Simulation summary

PET-MAD-S 1.6 (machine-learned potential) run on SrBi2S4 [Cmcm] finished: E_f = -1.04 eV per atom
GGA-PBEsol run on D019 SnV3 [P63/mmc] finished: density of states N(E) averaged over approximately E_F ± 0.2 eV = 1.363 states/eV per atom
HISS run on trigonal Ni-Cu-Al compound Ni3CuAl2 [P3m1] finished: calculated energy band gap = 0.00 eV
B1WC run on orthorhombic cesium rubidium magnesium iodide CsRbMgI4 [Cmmm] (remark: doubtful: it includes the strain energy of another functional's geometry) finished: energy relative to the ordered I4mm structure = -0.064 meV atom⁻¹